Zn2Rh4TiMg (space group P4/mmm, #123) by DFT (PBEsol) -> volume 14 Å³/atom
Co3CuInSb (space group P3m1) by DFT (r2SCAN) (remark: doubtful) -> formation energy 0.2 eV per atom
BiSc5Se4 (space group Immm, #71) by DFT (PBEsol) -> volume 21 Å³/atom
Pd2Ru5Si2Ge2 (space group P3m1, #156) by PET-OMat-S (machine-learned potential) -> lowest ω_opt(Γ) (< 0 if imaginary) 56.47 cm⁻¹
Sc3Ca2Se6 (space group C2/m, #12) by DFT (r2SCAN) -> mass per unit volume 4.262 g/cm3, mean NN distance 2.766 angstrom, unit cell dimension a 6.786 angstrom, unit cell dimension b 11.75 angstrom, cell length c 7.101 angstrom, lattice angle β of the conventional cell 108.6 degrees
Hf6P3Se4S2 (space group C2/m, #12) by rev-vdW-DF2 -> volume 21 Å³/atom
HfMnIrSn (space group F-43m) by DFT (r2SCAN) -> CBM effective mass 1.96 mₑ
silver aluminate (space group I-42d, #122) by r2SCAN+rVV10 -> formation energy -2.2 eV per atom